{"formula": "Ni4In3Sn3Sb2", "sg": "R3m, no. 160", "xc": "r2SCAN meta-GGA", "cell volume per atom [Å³ per atom]": 20.0}